Compound, Theory, Result
Ti2AlN(0001)/TaP(101) interface, r²SCAN+rVV10, work of separation 4.72 J/m2; shortest interfacial contact distance 2.20 angstrom; work function of the film minus that of the substrate -0.717 eV
Mg(0001) on TaN-ended Ta2N(−12−11) (ε-Fe2N structure), r²SCAN+rVV10, work of separation 2.49 J/m2; work of adhesion (capped at twice the metal surface energy) 1.33 J/m2; wetting angle 0 deg; metal–substrate distance 2.21 angstrom